First-principles data

r2SCAN on HSE06 geometries gives an As–Ga defect pair (As$_\text{Ga}$–Ga$_\text{As}$) in zinc-blende GaAs (F-43m, cubic) (charge -1, spin 1/2, about C3v symmetry, nucleus: As with 1 Ga at 2.49 Å and 3 As at 2.52 to 2.53 Å, part of the defect, 2.52 Å from the atom with the most spin) (remark: this charge is never the stable one) a ⁷⁵As NQCC of -174 MHz and a N↑ − N↓ in the atom's Voronoi cell of 0.148 electrons.